Computed values

## Na<sub>3</sub>B<sub>6</sub>O<sub>10</sub>Br in Pnma, no. 62
r2SCAN results
hydrostatic pressure coefficient of the energy gap: 62.5 meV/GPa
theoretical dE_g/d ln V: -2.65 eV
theoretical direct-gap volume deformation potential a<sub>V</sub>: -2.65 eV
bulk modulus: 42.4 GPa

## Ag2Au3Zn6 in Cmmm
r2SCAN results
ΔH<sub>f</sub>: -0.07 eV per atom

## SrMn7O12 in Im-3
r²SCAN+U results
real relative permittivity (n² − k²) at 633 nm: 2.6
imaginary dielectric function ε<sub>2</sub>(633 nm): 3.5

## SnZn<sub>5</sub>Au<sub>6</sub> in P2/m, no. 10
r2SCAN results
average partial charge on gold by Bader partitioning: -0.61 e
average partial charge on zinc by Bader partitioning: 0.61 e
average partial charge on tin by Bader partitioning: 0.61 e

## C28H24N4O14S6 in P-1
r²SCAN+rVV10 results
nearest-neighbour bond length d(H–O): 0.99 Å
nearest-neighbour bond length d(C–H): 1.08 Å
nearest-neighbour bond length d(O–N): 1.23 Å
nearest-neighbour bond length d(C–O): 1.32 Å
closest C–C contact distance: 1.38 Å
nearest-neighbour bond length d(O–S): 1.54 Å

## LaScTe2 in R-3m
r²SCAN+rVV10 results
average partial charge on lanthanum by Bader partitioning: 1.42 e
average partial charge on scandium by Bader partitioning: 1.54 e
average partial charge on tellurium by Bader partitioning: -1.48 e

## ZnPt<sub>3</sub>Co<sub>2</sub> in P4/mmm, no. 123
r2SCAN results
colour parameter L*: 82
a* coordinate in CIELAB color space: -1
CIELAB yellow-blue coordinate b*: 1
CIELAB chroma: 1

## CuSnS<sub>2</sub>O<sub>8</sub> in P-1, no. 2
r²SCAN+U results
maximum local spin magnetic moment μ<sub>spin</sub> within a sphere: 0.78 μ_B

## Ti2N in P-31m
r2SCAN results
C11: 375 GPa
C12: 139 GPa
C13: 124 GPa
C33: 385 GPa
C44: 80.7 GPa
C15: 1.4 GPa

## CrLi<sub>4</sub>SbO<sub>6</sub> in C2, no. 5
r²SCAN+U shifted to the HSE06 gap results
index of refraction at 589 nm for light polarized perpendicular to the ab-plane: 1.85
refractive index at 589 nm for light polarized at 5° to b: 1.92
real part of the refractive index at 589 nm with the electric field 5° off the a axis: 1.92

## Cu5Ge2 in Cmcm
r2SCAN results
number of electrons in occupied 3d states per Cu atom: 9.7
mean energy of the filled copper 3d states measured from the Fermi level: -3.35 eV
number of electrons in occupied 4s states per Ge atom: 1.6
mean energy of the filled germanium 4s states measured from the Fermi level: -8.59 eV
number of electrons in occupied 4p states per Ge atom: 3.2
mean energy of the filled germanium 4p states measured from the Fermi level: -3.68 eV

## ZrScSe<sub>2</sub> in Imm2, no. 44
HSE06 results
theoretical band gap: 0.00 eV